Ru2CoCuAl8 (P4/mmm), neutral Cu-on-Al antisite, 24-atom cell | DFT-LDA | DOS within ~0.4 eV of E_F: 0.393 states/eV per atom
InAl₅ (#10) | r2SCAN meta-GGA | DOS within ~0.4 eV of E_F: 0.353 states/eV per atom